fcc Rh(111) / L10 TiAl(101) junction, stack order bottom → top, 13:6 coincidence-lattice match, strained by at most 1%, twist angle 16° between consecutive crystals' close-packed rows / DFT (r2SCAN) (remark: an idealized interface) / bottom Rh net Bader charge per unit interface area -9.9 e/nm² / net Bader charge per area of the upper TiAl 9.9 e/nm²
fcc Rh(111) / Al-terminated θ-CuAl2(110) junction, bottom → top, 3:1 surface cells, ε_max = 2.6%, close-packed rows ∥ / DFT (r2SCAN) (remark: an idealized interface) / bottom Rh net Bader charge per unit interface area -8.5 e/nm² / net Bader charge per area of the upper CuAl2 8.5 e/nm²
fcc Rh(111)/TaN(111)/fcc Rh(111) junction with 3 atomic layers of Ta-terminated rock-salt TaN, films in order from the bottom, supercell of 4/3/4 surface cells, strained ≤ 0.1% to match, close-packed rows of each film at 30° then 30° to those of the film below, lower and upper leads as twin variants / DFT (r2SCAN) (remark: an idealized interface) / bottom Rh net Bader charge per unit interface area -6.9 e/nm² / TaN net Bader charge per unit interface area 13.8 e/nm² / net sheet charge density of the upper Rh (Bader partitioning) -6.9 e/nm²
melt-quenched TiN film of about 15 Å thickness between two fcc Rh(111) crystals, energy minimum of 3 small configurations, bottom-up stacking, close-packed rows parallel, lead orientations aligned / DFT (r2SCAN) (remark: a learned potential made the glass; the film is partly ordered) / bottom Rh net Bader charge per unit interface area -6.4 e/nm² / TiN net Bader charge per unit interface area 10.8 e/nm² / net sheet charge density of the upper Rh (Bader partitioning) -4.4 e/nm²
fcc Rh(111)/hcp Ru(0001)/fcc Rh(111) heterostructure with an Ru thickness of 2 atomic planes, layer sequence from the bottom, maximum strain of 0.4%, close-packed rows unrotated, leads aligned with each other / DFT (r2SCAN) (remark: an idealized interface) / bottom Rh net Bader charge per unit interface area -1.3 e/nm² / areal Bader charge density of the Ru 2.7 e/nm² / net sheet charge density of the upper Rh (Bader partitioning) -1.3 e/nm²
the fcc Rh(111) / about 10 Å of melt-quenched Ta3SiN2 / fcc Rh(111) junction, the lowest in energy of 3 small samples, listed from the bottom up, close-packed rows parallel, the two leads aligned / DFT (r2SCAN) (remark: a learned potential made the glass) / bottom Rh net Bader charge per unit interface area -6.7 e/nm² / Ta3SiN2 net Bader charge per unit interface area 13.0 e/nm² / net sheet charge density of the upper Rh (Bader partitioning) -6.3 e/nm²
fcc-Rh(111)/rs-ZrN(001)/fcc-Rh(111) with a 4-atomic-layer ZrN film, stack listed bottom to top, 5:3:5 surface unit cells, maximum strain 1.6%, twist between close-packed rows of successive crystals 14° then 14°, leads aligned / DFT (r2SCAN) (remark: an idealized interface) / bottom Rh net Bader charge per unit interface area -5.3 e/nm² / ZrN net Bader charge per unit interface area 10.6 e/nm² / net sheet charge density of the upper Rh (Bader partitioning) -5.3 e/nm²
fcc Rh(111) / 4 atomic planes of CsCl-type RuAl(110) / fcc Rh(111) junction, stack read upward, surface meshes matched 10:5:10 by count, imposed strain up to 3.2%, close-packed rows and the two electrodes each aligned / DFT (r2SCAN) (remark: an idealized interface) / bottom Rh net Bader charge per unit interface area -4.7 e/nm² / RuAl net Bader charge per unit interface area 9.4 e/nm² / net sheet charge density of the upper Rh (Bader partitioning) -4.7 e/nm²
the fcc Rh(111) / D022 Al3Nb(112) junction, listed from the bottom up, matched at 13:3 surface cells, strained by up to 2.4%, each crystal's close-packed rows turned from the last one's by 21° / DFT (r2SCAN) (remark: an idealized interface) / bottom Rh net Bader charge per unit interface area -10.1 e/nm² / net Bader charge per area of the upper Al3Nb 10.1 e/nm²
fcc Rh(111) / 4 atomic planes of W2N (fcc metal with ordered N in half of its octahedral holes)(001) / fcc Rh(111) junction, stack listed bottom to top, 15:5:15 surface unit cells, maximum strain 2%, twist between close-packed rows of successive crystals 4° then 4°, leads aligned / DFT (r2SCAN) (remark: an idealized interface; a layer is distorted or partly rebuilt; a lower structure may exist) / bottom Rh net Bader charge per unit interface area -3.6 e/nm² / W2N net Bader charge per unit interface area 7.2 e/nm² / net sheet charge density of the upper Rh (Bader partitioning) -3.6 e/nm²
stack of fcc rhodium (111) topped by B20-phase CoSi (001), stack order bottom → top, 15:5 coincidence-lattice match, strained by at most 1.6%, twist angle 3° between consecutive crystals' close-packed rows / DFT (r2SCAN) (remark: an idealized interface) / bottom Rh net Bader charge per unit interface area -3.4 e/nm² / net Bader charge per area of the upper CoSi 3.4 e/nm²